r²SCAN+rVV10 gives MnSr2O2Cl2 (space group I4/mmm) (+1.6% uniaxial deformation along [001], cell otherwise fixed) (remark: doubtful: the gap is so narrow that the bands may be crossed or inverted) a calculated band gap of 0.04 eV.

rSCAN gives ScGaN2 (space group P4/nmm) a calculated smallest direct gap of 0.826 eV.